Computed values

Q: What does DFT-r2SCAN give for polar orthorhombic (Pca21) ZrO2 with Y on 6.25% of the cation sites and compensating vacancies on 1.56% of the O sites (single-domain (001) epitaxial film at -1% in-plane biaxial strain, single Zr30Y2O63 SQS, 1 ∥ long axis, 3 ∥ polarization defined relative to the fluorite phase) (remark: not checked against measurements)?
A: The C44 is 82 GPa, the C55 is 78 GPa and the C66 is 116 GPa.

Q: What does DFT-HSE06 give for a substitutional N impurity at the O site in IGZO (R3m, No. 160) (substitutional site 3a, coordination number 3 with Ga ligands, mean bond length at the site 1.91 Å) (remark: a charge may not be stable; not checked against measurements)?
A: The highest thermodynamically stable charge state is 1 e.

Q: What does rev-vdW-DF2 give for C substituting for one Si atom in the outermost atomic layer of Si-terminated TaSi2(10-12)?
A: The C height above the topmost atoms of the clean surface is -0.59 angstrom, the C offset from the lattice site is 0.61 angstrom, the d_min(C–Si) is 2.10 angstrom, the d_min(C–Ta) is 2.28 angstrom, the net Bader charge of C is -1.54 e and the max. host atom displacement is 0.15 angstrom.

Task: estimate the r2SCAN+rVV10 result for monoclinic P21/c Hf0.5Zr0.5O2 doped with 6.25% Ce on the cation sites (film constrained in plane to the (001) net of the polar phase, biaxially strained by +1%, own lowest-energy orientation, alloy modeled by one Hf15Zr15Ce2O64 SQS) (remark: not checked against measurements).
Answer: shortest cell edge in the pseudocubic setting 5.117 angstrom, b_pc (a_pc ≤ b_pc ≤ c_pc) 5.242 angstrom and pseudocubic long-axis length 5.323 angstrom

Task: estimate the ωB97M-V//ωB97X-D3(BJ) result for the gas-phase dissociation ZrOF⁺ → ZrO⁺ + F (remark: not checked against measurements).
Answer: ΔE of dissociation at 0 K 5.85 eV

Task: estimate the ωB97M-V//ωB97X-D3(BJ) result for the gas-phase dissociation Ga(SiMe3)Cl2⁺ → Ga(SiMe3)Cl⁺ (rearranged) + Cl (remark: not checked against measurements).
Answer: ΔE of dissociation at 0 K 0.78 eV

Task: estimate the DFT-PBEsol result for the band of the rock of CH3 bonded to Si (the highest in wavenumber of 3 such; 3 modes per cell) at the reacting site after the step O-H* + SiMe3(NMe2) → O-SiMe3* + HNMe2 on Ge(100)-(2×1), with one OH and one H on each dimer, and every OH on the same side of the row (1.3 nm² cell) (remark: not checked against measurements; the product may have lower forms; rough, from few k-points).
Answer: infrared intensity per cell, sum of the two in-plane polarizations 240 km/mol

Task: estimate the transition-state theory on r2SCAN+rVV10 result for the reaction [C5H7O2]* + MoCl5 → Cl* + [C5H7O2]MoCl4* at a full inhibitor layer of acetylacetone (enol) (bound by Hacac + OH* → C5H7O2* + H2O; 3.6 per nm²), less one molecule per cell, on a-Al2O3 with an OH site density of 7.2 sites/nm² (A = 1.11 nm², P = 10 Pa) (remark: not checked against measurements; an unconfirmed saddle; one patch of a glass that a learned potential made; the product can fall back, so it assumes a further step that takes 1 s; the slab has a lower form; with estimated vibrations).
Answer: log10(r_net / s⁻¹) per site at 250 °C, competing reactions neglected -16.0, log10(r_net / s⁻¹) per site at 400 °C, competing reactions neglected -15.9 and log10(r_net / s⁻¹) per site at 550 °C, competing reactions neglected -15.8